Relaxed structures from a DFT study of amorphous Ru36Al54O10; melt-quenched

They can include metastable forms, forms that only their symmetry keeps from distorting, and reference structures, such as a clean host or a free molecule. Many lattices were held, and may come from another functional. Learned potentials proposed many of the starting structures, and made any amorphous part.

A cell of the glass (76 Al, 14 O and 50 Ru atoms), relaxed in PBEsol with its volume free:
140
Lattice="12.5419 0 0 0 12.5419 0 0 0 12.5419" pbc="T T T"
Ru 5.191 0.522 0.068
Al 0.916 3.581 0.24
Al 3.382 8.163 0.29
Al 0.264 7.487 0.443
Al 2.881 12.054 0.407
Ru 9.961 0.88 0.471
Al 6.538 4.385 0.595
Al 3.427 2.153 1.113
Al 11.227 5.162 1.064
Al 11.874 11.796 1.121
Ru 8.4 8.664 1.181
O 1.952 7.422 1.26
Al 8.685 2.724 1.404
Ru 1.194 0.905 1.526
Ru 11.402 2.796 1.499
Al 2.688 5.681 1.48
Ru 5.474 8.722 1.489
Al 10.797 9.257 1.524
Al 5.2 11.175 1.541
O 8.116 4.627 1.688
Al 9.201 11.379 1.744
O 12.034 7.971 2.141
Al 6.03 1.174 2.367
O 5.745 4.269 2.392
Al 5.242 6.195 2.419
Al 8.552 6.402 2.367
Ru 1.988 3.598 2.546
O 10.31 5.908 2.49
O 1.706 9.617 2.614
O 7.542 2.314 2.913
Ru 7.229 10.59 2.936
Al 2.141 11.338 2.919
Al 10.6 0.889 2.969
Al 2.527 8.03 3.01
Al 4.303 3.693 3.435
Al 7.399 4.112 3.364
Al 10.497 4.101 3.374
Al 6.868 8.175 3.386
Al 0.152 9.248 3.489
Al 2.543 1.305 3.633
O 4.968 1.995 3.609
Al 11.423 6.933 3.649
Al 9.205 9.097 3.56
Ru 10.953 10.914 3.577
O 6.792 0.07 3.708
Al 0.179 2.392 3.674
Al 4.754 10.031 3.837
Ru 2.702 5.735 4.062
Ru 0.242 12.484 4.163
Ru 0.17 4.862 4.324
Ru 4.616 7.648 4.336
O 9.527 0.963 4.474
Al 7.783 1.364 4.596
Ru 6.866 6.04 4.637
Ru 3.224 11.875 5.139
Al 5.986 11.842 5.226
Ru 0.821 7.731 5.336
Al 4.524 1.55 5.393
Ru 2.541 3.289 5.373
Ru 9.242 4.521 5.435
Al 2.676 9.438 5.387
Ru 4.683 5.17 5.511
Al 8.87 7.026 5.518
Ru 10.663 8.643 5.483
Al 9.349 10.801 5.526
Al 10.854 0.392 5.735
Ru 7.486 9.289 5.671
Al 11.474 3.619 5.989
Al 0.163 10.364 5.985
Al 1.212 1.104 6.069
Al 6.86 3.895 6.093
Al 1.47 5.426 6.255
Al 11.35 6.242 6.302
Ru 3.306 7.184 6.335
Al 6.066 7.432 6.518
Ru 4.889 9.831 6.559
Ru 6.582 1.437 6.886
Al 8.995 2.368 6.866
O 12.275 2.342 7.01
Al 4.513 3.375 7.316
Al 7.464 11.332 7.37
Al 2.411 11.359 7.512
Ru 3.086 1.342 7.638
Ru 10.885 10.828 7.595
Ru 11.863 8.32 7.735
Al 9.104 9.008 7.712
Al 4.884 12.145 7.73
Al 1.268 3.242 7.754
Al 9.187 4.758 7.835
Al 1.853 8.483 7.927
Ru 9.622 0.279 8.069
Al 2.759 5.886 8.431
Ru 4.571 7.693 8.399
Ru 0.264 5.739 8.476
Al 11.423 1.858 8.637
O 8.843 6.344 8.583
Ru 6.65 9.2 8.552
O 3.952 4.511 8.737
Ru 0.632 10.389 9.029
Ru 3.933 9.908 9.103
Al 7.382 0.813 9.228
Al 7.271 6.864 9.314
Al 10.431 6.914 9.334
Al 1.231 0.731 9.363
Ru 9.172 2.823 9.395
Al 6.798 3.458 9.452
Al 11.173 4.248 9.541
O 6.46 5.235 9.467
Ru 5.087 1.4 9.692
Al 3.214 3.089 9.703
Ru 10.552 9.362 9.789
Ru 8.308 11.031 9.782
Al 11.341 11.753 9.994
Ru 3.314 12.132 9.986
Al 4.78 5.585 10.076
Al 0.313 7.845 10.098
Ru 0.756 3.193 10.229
Al 5.831 11.405 10.317
Ru 3.049 7.5 10.435
Al 9.425 0.677 10.675
Al 1.494 5.57 10.812
Ru 8.128 8.725 10.837
Al 5.468 8.443 10.894
Al 2.09 9.75 10.958
Ru 11.663 5.833 11.381
Ru 2.502 1.532 11.508
Ru 0.91 11.861 11.458
Ru 7.526 2.375 11.643
Al 5.072 2.809 11.671
Al 10.018 3.374 11.736
Al 12.27 1.424 11.847
Al 12.079 9.824 11.76
Ru 4.237 10.315 11.935
Ru 3.181 4.308 12.021
Al 9.996 7.582 11.965
Ru 9.658 10.578 11.981
Ru 6.934 10.292 12.381
Al 7.631 0.058 12.473
Ru 4.833 6.162 12.491
Al 7.034 7.131 12.503

A cell of the glass (76 Al, 14 O and 50 Ru atoms), relaxed in PBEsol with its volume free:
140
Lattice="12.5225 0 0 0 12.5225 0 0 0 12.5225" pbc="T T T"
Ru 5.643 10.841 0.113
Al 0.293 7.838 0.164
Ru 3.726 5.137 0.39
Ru 3.633 2.561 0.707
Ru 1.35 3.643 0.908
Ru 7.608 8.811 0.931
Al 3.466 9.865 0.868
Ru 10.44 12.266 0.915
Ru 12.233 1.536 0.96
Ru 1.357 11.613 1.019
Al 5.801 3.75 1.111
Al 3.676 12.495 1.112
Al 6.424 6.323 1.18
Al 7.713 11.354 1.495
Al 11.509 5.167 1.649
Ru 1.379 5.98 1.759
Al 9.112 6.826 1.828
Al 9.919 9.663 1.795
Al 3.747 7.112 1.933
Al 7.415 1.432 2.106
Ru 11.482 7.666 2.194
Ru 1.722 8.752 2.178
O 8.678 2.702 2.444
Ru 1.897 1.558 2.523
Al 10.363 2.095 2.513
Ru 5.339 9.068 2.495
Ru 5.038 1.787 2.624
Al 3.288 3.928 2.761
Al 12.407 12.275 2.824
Al 5.445 11.59 2.979
Ru 12.41 3.393 3.094
Al 8.155 4.298 3.204
Ru 5.69 4.853 3.221
Ru 7.309 7.451 3.305
Al 2.26 11.081 3.256
Al 9.628 11.787 3.352
Ru 7.842 10.031 3.515
Al 12.321 9.463 3.645
Ru 10.109 5.686 3.743
O 11.325 11.105 3.897
Al 0.127 5.984 3.966
Al 9.668 8.271 4.009
O 10.118 0.931 4.064
Ru 2.734 6.032 4.057
Al 3.245 8.713 4.075
Al 5.054 6.847 4.471
Ru 6.684 0.298 4.716
Al 3.889 1.133 4.681
Al 6.302 2.824 4.683
Al 1.662 3.023 4.803
Ru 1.458 0.283 4.894
Al 11.802 1.497 4.892
Al 5.877 9.407 5.001
Ru 3.997 10.971 5.063
Al 8.742 1.552 5.161
Ru 3.95 3.874 5.21
Al 10.994 3.911 5.198
Ru 7.314 5.98 5.176
Ru 11.658 7.796 5.513
Ru 1.463 9.852 5.537
Al 1.596 7.372 5.724
Al 11.942 11.231 5.675
Ru 8.576 3.956 5.886
Al 8.167 11.023 5.88
Ru 7.953 8.409 5.95
Al 9.659 6.408 6.103
O 10.186 11.027 6.408
Al 5.167 12.451 6.618
Al 5.87 4.771 6.655
Ru 3.755 6.274 6.679
Al 10.118 9.207 6.73
Ru 1.646 4.78 6.803
Ru 2.68 1.817 6.909
Ru 5.785 7.401 6.92
Al 3.678 9.055 6.865
Al 2.468 11.715 7.026
Ru 10.5 2.12 7.071
Ru 5.648 2.398 7.145
Al 0.244 2.908 7.138
Ru 0.167 0.484 7.251
Al 12.183 6.117 7.265
Al 8.039 2.134 7.65
Al 0.285 8.981 7.594
Ru 7.842 5.903 7.755
Al 6.396 9.749 7.821
Al 10.083 12.294 7.777
Al 3.764 3.901 7.872
Ru 7.203 12.302 7.944
Al 9.951 4.249 8.114
Al 8.436 8.022 8.418
Al 2.047 6.834 8.47
Ru 4.433 10.985 8.45
O 11.124 5.536 8.609
O 9.849 9.168 8.611
Al 4.315 0.996 8.859
Al 2.33 9.978 9.143
Ru 0.296 11.458 9.132
Al 1.762 1.002 9.243
Al 1.47 4.117 9.173
Al 6.877 4.092 9.239
Ru 4.056 7.978 9.202
Al 8.589 10.717 9.234
Al 11.35 1.422 9.349
O 8.717 4.617 9.363
Al 6.152 6.656 9.483
O 7.516 9.205 9.48
O 3.263 4.208 9.706
Al 8.545 0.854 9.837
Al 11.167 9.578 9.87
Ru 6.343 1.882 10.011
O 1.045 2.528 9.957
Ru 0.69 8.272 10.033
Al 11.671 6.368 10.096
Al 6.02 11.895 10.307
Ru 10.333 11.877 10.438
O 0.356 4.873 10.524
O 11.06 2.715 10.573
Al 3.933 5.928 10.575
Al 4.269 9.786 10.827
Ru 3.05 12.021 10.909
Al 4.371 3.248 10.968
Al 8.718 5.217 11.124
O 10.102 6.435 11.102
Al 6.841 9.107 11.16
Al 0.059 3.16 11.401
Ru 6.188 5.024 11.472
Al 1.487 10.026 11.648
Al 12.445 12.21 11.588
Al 1.476 5.584 11.809
Al 7.627 2.947 11.909
Al 10.116 2.044 12.019
Al 9.035 10.506 11.995
O 9.27 3.731 12.072
Ru 2.653 7.716 12.085
Ru 8.021 0.471 12.205
Al 1.903 1.287 12.233
Al 10.011 7.92 12.229
Ru 5.158 7.823 12.289
Ru 11.497 9.906 12.341
Al 5.608 1.05 12.394

A cell of the glass (76 Al, 14 O and 50 Ru atoms), relaxed in PBEsol with its volume free:
140
Lattice="12.4633 0 0 0 12.4633 0 0 0 12.4633" pbc="T T T"
Al 2.27 5.767 0.079
Ru 7.629 5.71 0.222
Ru 6.009 3.48 0.45
Al 2.689 10.262 0.497
Ru 2.925 1.707 0.559
Ru 11.293 7.857 0.566
Ru 3.396 7.886 0.675
Al 8.654 3.506 0.777
Al 6.455 10.905 0.791
Ru 12.292 5.465 0.905
Al 6.163 1.027 1.012
Ru 6.443 8.528 1.022
Ru 10.641 12.279 1.212
Al 0.723 0.354 1.325
Al 3.683 3.98 1.294
Al 1.114 3.204 1.396
Al 5.448 6.388 1.486
Ru 9.104 9.757 1.576
Ru 11.047 2.664 1.829
Ru 9.904 5.566 1.761
Al 1.068 7.841 1.784
Al 3.748 12.218 1.769
Al 11.865 10.042 1.959
Ru 8.181 12.144 2.316
Al 8.088 7.278 2.375
Al 4.72 9.762 2.529
Ru 6.837 4.549 2.708
Ru 2.068 5.649 2.693
Ru 4.895 2.397 2.797
Ru 2.116 10.048 2.787
Al 10.747 7.813 2.905
Al 11.974 4.584 3.231
Al 3.404 7.734 3.202
Ru 5.747 12.13 3.154
Al 7.199 9.925 3.277
Ru 2.266 0.973 3.362
Al 9.05 3.738 3.396
Al 9.916 1.032 3.485
Ru 7.345 1.803 3.604
Al 4.532 5.273 3.634
Al 10.114 10.894 3.676
Al 12.431 1.782 3.767
Al 2.513 3.43 3.784
Ru 5.876 7.742 3.919
Al 0.604 11.721 4.086
Al 0.679 7.206 4.193
Al 3.629 11.629 4.338
Ru 10.074 5.835 4.368
Ru 9.062 8.636 4.426
Ru 12.103 9.504 4.456
Al 7.709 6.443 4.778
Al 5.896 3.477 4.883
Ru 10.702 3.045 4.98
Ru 8.161 11.749 5.055
Al 2.326 9.428 5.206
Al 2.699 6.237 5.311
Al 6.072 0.554 5.368
Ru 0.376 5.097 5.428
O 1.923 3.5 5.577
Ru 11.058 12.406 5.568
Al 2.24 1.577 5.74
Al 8.566 1.857 5.683
Al 11.135 7.562 5.696
O 3.601 10.634 5.842
Al 7.19 9.182 5.886
Ru 7.985 4.353 5.952
Ru 4.968 5.535 6.042
Al 9.809 10.075 6.357
Ru 1.15 7.858 6.607
Al 4.818 7.992 6.604
Al 3.27 3.953 6.723
Al 10.653 5.017 6.676
Al 0.04 10.269 6.749
O 5.168 0.164 6.837
O 0.853 1.083 6.846
Al 12.061 2.41 6.818
O 3.496 2.203 6.91
Al 5.067 10.824 6.963
Al 6.96 6.362 7.15
Ru 9.103 7.445 7.186
Al 9.163 0.112 7.424
Ru 9.649 2.758 7.686
Al 6.014 4.066 7.663
Al 0.64 5.181 7.938
Al 3.104 6.433 7.948
Ru 7.751 10.479 7.994
Al 4.442 1.277 8.088
O 0.411 3.279 8.149
Al 11.525 8.121 8.121
O 5.934 2.371 8.223
Al 2.612 9.046 8.221
O 2.957 0.159 8.343
O 2.514 4.655 8.266
O 0.484 11.208 8.313
Al 1.227 0.363 8.42
Al 8.68 4.95 8.381
Ru 10.754 11.018 8.498
Al 7.037 8.242 8.794
Ru 4.975 9.405 8.903
Al 7.56 2.135 9.017
Ru 5.423 6.212 9.042
Ru 10.904 5.887 9.16
Al 11.523 3.427 9.336
Al 9.358 9.085 9.251
Ru 1.07 7.416 9.425
Al 3.69 11.433 9.438
O 5.05 0.461 9.691
Ru 9.903 1.318 9.716
Al 3.72 4.489 9.729
Al 6.251 11.52 9.731
Al 0.337 9.967 9.786
O 3.458 2.673 9.856
Al 8.815 11.648 9.917
O 1.01 0.906 10.131
Ru 8.495 6.81 10.092
Al 3.501 7.317 10.444
Ru 9.208 3.794 10.529
Al 6.778 4.62 10.559
Ru 11.104 8.125 10.63
Ru 2.625 9.709 10.648
O 0.385 3.491 10.718
Al 0.276 5.567 10.839
Al 11.694 0.075 10.936
Al 1.873 2.425 10.934
Ru 7.433 9.722 10.97
Al 4.712 1.908 11.104
Al 6.257 7.26 11.242
Ru 7.495 1.99 11.488
Al 1.985 12.278 11.481
Al 4.927 9.471 11.639
Al 10.15 5.821 11.674
Ru 4.659 5.375 11.825
Al 1.082 8.164 11.765
Al 10.233 10.259 11.879
Ru 4.425 11.885 11.911
Al 11.467 3.535 12.033
Ru 9.967 1.593 12.168
Ru 0.245 10.663 12.211
Al 8.748 7.987 12.32
Ru 8.325 12.162 12.279
